Simulation summary

[DFT (r2SCAN)] 4H-SiC, point defect B_C, 4H structure, charge state -1, at the carbon site coordinated by 4 silicon atoms at 1.89 Å (remark: such values missed their lab check): initial-state chemical shift of the C 1s binding energy with respect to the defect-free host, averaged over 11 atoms located 3.1 Å from the center of the defect = -0.48 eV
[DFT (r2SCAN)] diamond (C), O_C–Ge_C center, net charge 0 e (remark: such values missed their lab check): initial-state chemical shift of the C 1s binding energy with respect to the defect-free host, averaged over 2 atoms located 1.9 Å from the center of the defect = 1.90 eV, initial-state ΔBE(C 1s) vs. defect-free crystal (single atom at r = 2.0 Å from defect center) = -2.12 eV, initial-state ΔBE(C 1s) vs. defect-free crystal (single atom at r = 2.1 Å from defect center) = -1.16 eV, initial-state chemical shift of the C 1s binding energy with respect to the defect-free host, averaged over 2 atoms located 2.4 Å from the center of the defect = -1.04 eV, initial-state chemical shift of the C 1s binding energy with respect to the defect-free host, averaged over 2 atoms located 2.5 Å from the center of the defect = 0.12 eV, initial-state chemical shift of the C 1s binding energy with respect to the defect-free host, averaged over 2 atoms located 2.6 Å from the center of the defect = 0.56 eV